First-principles data

4H-carborundum, (Cl<sub>C</sub> + F<sub>i</sub>) complex, in its lowest form at each charge; r2SCAN (remark: not checked against measurements); relaxation volume at charge +1, Fermi level at the top of the valence band: 19.5 Å³; V<sub>rel</sub> (q = +1, E<sub>F</sub> = CBM): 19.8 Å³; slope of defect formation energy vs. (001) biaxial tensile strain, charge state +1, Fermi level at VBM: -515 meV/%; lowest slope of formation energy vs. tensile strain among defect orientations, uniaxial stress along [100], charge +1, Fermi level at the valence band maximum: -228 meV/%; max. dE_f/dε over orientations (uniaxial stress ∥ [100], tensile ε > 0, q = +1, E<sub>F</sub> = E<sub>VBM</sub>): -185 meV/%